Calculated properties

1. amorphous silicon tantalum oxynitride (Si₀.₅₇Ta₀.₄₃O₁.₈₆₉N₀.₂₃₁): DFT (r2SCAN) (remark: a learned potential made the glass) formation energy E_f -2.670 eV per atom
2. amorphous silicon yttrium lanthanum oxynitride (Si₀.₃₉Y₀.₃₈La₀.₂₃O₁.₂₇₅N₀.₂₈): DFT (r2SCAN) (remark: a learned potential made the glass) formation energy E_f -3.082 eV per atom
3. amorphous As41Ge10Se49: r2SCAN+D3 (remark: a learned potential made the glass) formation energy E_f -0.047 eV per atom
4. amorphous Si69Y31 oxide: DFT (r2SCAN) (remark: a learned potential made the glass) formation energy E_f -3.164 eV per atom
5. amorphous Si₀.₇₆Al₀.₂₄Ox: DFT (r2SCAN) (remark: a learned potential made the glass) formation energy E_f -2.924 eV per atom
6. amorphous Si62Al23Ta15 oxynitride with 10% N: DFT (r2SCAN) (remark: a learned potential made the glass) formation energy E_f -2.708 eV per atom
7. amorphous As54Se34Te12: r2SCAN+D3 (remark: a learned potential made the glass) formation energy E_f 0.037 eV per atom
8. amorphous silicon tantalum titanium oxynitride (Si₀.₆₉Ta₀.₂₁Ti₀.₁O₁.₃₀₅N₀.₅₃₃): DFT (r2SCAN) (remark: a learned potential made the glass) formation energy E_f -2.309 eV per atom
9. amorphous silicon aluminum oxynitride (Si₀.₇₆Al₀.₂₄O₁.₁₀₂N₀.₅₁₉): DFT (r2SCAN) (remark: a learned potential made the glass) formation energy E_f -2.268 eV per atom
10. amorphous S₀.₆₇Ga₀.₁₃Ge₀.₁₂Si₀.₀₈: r2SCAN+D3 (remark: a learned potential made the glass) formation energy E_f -0.456 eV per atom
11. amorphous Al41Si33Mg26 oxide: DFT (r2SCAN) (remark: a learned potential made the glass) formation energy E_f -3.002 eV per atom
12. amorphous Si49La42Ti9 oxynitride with 36% N: DFT (r2SCAN) (remark: a learned potential made the glass) formation energy E_f -2.591 eV per atom